4H-silicon carbide, antisite C on the Si sublattice adjacent to a Mg dopant on a Si site, 4H polytype, charge -1, spin 1/2, on the quasi-cubic site of Si and the quasi-cubic site of Si, about C1 symmetry, nucleus: Si with 4 C at 1.87 to 1.92 Å, 4.29 Å from the atom with the most spin
functional: DD-PBE0 on HSE06 geometries
remark: the isotropic part lacks core polarization
²⁹Si isotropic hyperfine coupling constant: -4.44 MHz
axial spin-dipolar term b of the ²⁹Si A-tensor (A∥ = a_iso + 2b): -3.43 MHz

silicon (Si), substitutional Au dopant adjacent to a substitutional In dopant, charge -1, spin 1/2, about Cs symmetry, nucleus: Si with 3 Si at 2.32 to 2.35 Å and 1 Au at 2.35 Å, 4.13 Å from the atom with the most spin
functional: PBEsol on HSE06 geometries
remark: rough, as it's sensitive to the k-mesh; the isotropic part lacks core polarization
²⁹Si isotropic hyperfine coupling constant: 11.8 MHz
axial spin-dipolar term b of the ²⁹Si A-tensor (A∥ = a_iso + 2b): 0.50 MHz